## electron-impact cracking of Ir(OH)₃ gas to Ir(OH)₂⁺ + OH + 2e⁻
ωB97M-V//ωB97X-D3(BJ) results
remark: not checked against measurements; includes a large, rough spin-orbit shift
thermochemical threshold energy at 0 K: 11.78 eV

## first transition state in the aqueous cleavage of the Si-C bond of Si(OH)3-CH2SiH3 (a cluster model of SiC or SiCO) by HF, 1 further explicit water, etchant at 1 mol/L, dissociative path; at this point: Si-C breaks and 2 H transfers
ωB97M-V/SMD//B3LYP-D4 results
Si-C Wiberg bond order (bond to the leaving group): 0.48
intrinsic atomic orbital charge on the central Si: 1.94 e
intrinsic atomic orbital charge on the leaving C: -1.09 e